Within N12, La2Cu4Ga3Sn (C222) is found to have a density of states N(E) averaged over approximately E_F ± 0.4 eV of 0.571 states/eV per atom.

Within HISS, the neutral ruthenium self-interstitial in SrCoRuGe2 (I-4m2) (25 atoms/cell) is found to have a density of states N(E) averaged over approximately E_F ± 0.4 eV of 0.358 states/eV per atom.

Within hybrid DFT (HSE06), copper on the platinum site in MnP-type PtSi (with 6.25% copper) is found to have a density of states N(E) averaged over approximately E_F ± 0.4 eV of 0.209 states/eV per atom.

Within DFT (PBEsol), Zn substituting for Cu (next to 3 Au, 5 In and 6 Ni) in Ni5AuCu2In4 (P3m1) (1 in 6) is found to have a density of states N(E) averaged over approximately E_F ± 0.4 eV of 0.518 states/eV per atom.

Within rVV10, Ag6Cu3Al2Sn4 (C2/m) is found to have a density of states N(E) averaged over approximately E_F ± 0.4 eV of 0.385 states/eV per atom.

Within r²SCAN+D3(BJ), TaSnSe4 (C2/m) (remark: doubtful: the average over energy may be far from the value at the Fermi level itself, and can even change the other way) is found to have a density of states N(E) averaged over approximately E_F ± 0.4 eV of 0.312 states/eV per atom.

Within r²SCAN+D3(BJ)-ATM, a neutral barium vacancy (site 3 of 3) in Ba5LaO6 (C2/m) (36 atoms/cell) is found to have a density of states N(E) averaged over approximately E_F ± 0.4 eV of 0.116 states/eV per atom.

Within r²SCAN+D3(BJ), RuNbO4 (P-421m) is found to have a density of states N(E) averaged over approximately E_F ± 0.4 eV of 0.350 states/eV per atom.

Silver on the copper site in CuTi2Te4 (I41/amd) (1 out of 4) was studied in DFT (PBEsol), where its density of states N(E) averaged over approximately E_F ± 0.4 eV equals 0.693 states/eV per atom, its spin polarization P close to the Fermi level equals 20.96 %, its total spin moment per cell equals 2.327 μB and its largest on-site spin moment equals 0.315 μB.

W substituting for Ti (site 4 of 5) in Ti5VC2N4 (Cm) (1 in 15) was studied in DFT (r2SCAN), where its density of states N(E) averaged over approximately E_F ± 0.4 eV equals 0.392 states/eV per atom.

The neutral lanthanum self-interstitial in MgLa2Ge2 (P4/mbm) (30 atoms/cell) was studied in vdW-DF, where its density of states N(E) averaged over approximately E_F ± 0.4 eV equals 0.460 states/eV per atom.

Within r²SCAN+SOC, barium on the lanthanum site in LaY2AlC (P2/m) (1 out of 6) is found to have a density of states N(E) averaged over approximately E_F ± 0.4 eV of 0.546 states/eV per atom.

Within DFT (PBEsol), coulsonite (FeV2O4) is found to have a density of states N(E) averaged over approximately E_F ± 0.4 eV of 0.795 states/eV per atom, a spin polarization P close to the Fermi level of -83.53 % and a largest on-site spin moment of 3.125 μB.

Lithium on the gallium site in MgPd2Ga (P4/mmm) (1 out of 8) was studied in hybrid DFT (HSE06) (remark: doubtful: it relaxed to a cell whose proportions differ from the given one's by over 8%), where its density of states N(E) averaged over approximately E_F ± 0.4 eV equals 0.316 states/eV per atom.

Lithium on the gallium site (5-fold site) in La2Au4ZnGa3 (P-4m2) (1 out of 12) was studied in DFT (r2SCAN), where its density of states N(E) averaged over approximately E_F ± 0.4 eV equals 0.542 states/eV per atom.

Cu2ZnGeS2Te2 (Fmm2) was studied in BEEF-vdW, where its density of states N(E) averaged over approximately E_F ± 0.4 eV equals 0.154 states/eV per atom.

Within OFR2, Pd3Ni3GeSi2 (P-62m) is found to have a density of states N(E) averaged over approximately E_F ± 0.4 eV of 0.301 states/eV per atom.

ZrTa2Ir9 (P4/mmm) was studied in WC, where its density of states N(E) averaged over approximately E_F ± 0.4 eV equals 0.495 states/eV per atom.

Hf2Zr4CN5 (Pmmm) was studied in hybrid DFT (HSE06), where its density of states N(E) averaged over approximately E_F ± 0.4 eV equals 0.268 states/eV per atom.

L21 MnCo2Al was studied in DFT (PBEsol), where its density of states N(E) averaged over approximately E_F ± 0.4 eV equals 0.716 states/eV per atom, its spin polarization P close to the Fermi level equals 68.53 % and its largest on-site spin moment equals 2.589 μB.

Gallium on the zinc site (next to 3 Pd) in Ba4PdCuZn2 (P-6m2) (1 out of 8) was studied in HISS, where its density of states N(E) averaged over approximately E_F ± 0.4 eV equals 0.733 states/eV per atom.

Within r²SCAN+SOC, Ru substituting for Ta (7-fold site) in Ta3B4 (Immm) (1 in 15) is found to have a density of states N(E) averaged over approximately E_F ± 0.4 eV of 0.285 states/eV per atom.

Sn substituting for Si in Mn5Si3-type Zr5Si3 (P63/mcm) (1 in 12) was studied in HISS, where its density of states N(E) averaged over approximately E_F ± 0.4 eV equals 0.364 states/eV per atom.

Within hybrid DFT (HSE06), a neutral zinc vacancy in Zr3Pd3Zn2Al (Amm2) (27 atoms/cell) is found to have a density of states N(E) averaged over approximately E_F ± 0.4 eV of 0.510 states/eV per atom.